Calculated properties

PtAuIn4(11-20) (R-3m), t_film = 9.3 Å by PBE → calculated band-gap energy 0.00 eV
MgHf2O5 (Cmcm), (001) surface, 15.5 Å film by LDA → calculated band-gap energy 3.63 eV